compound, space group, case, theory, remark, resonant phonon-scattering frequency [THz]
4H-SiC, P63mc, "Ge on C's site, 4H polytype, hexagonal (h) C site, neutral", PBEsol (partly with r2SCAN force constants) + T-matrix, not checked against measurements, 4.9